DFT results

When Ga_C in C (#227) (in the q = -1 charge state) is calculated with r2SCAN + T-matrix (remark: not checked against measurements), the phonon-scattering resonance frequency f_res is 8.4 THz.
We ran r2SCAN + T-matrix on Si_B in c-BP (in the q = +1 charge state) (remark: not checked against measurements) and found that its phonon-scattering resonance frequency f_res is 6.7 THz.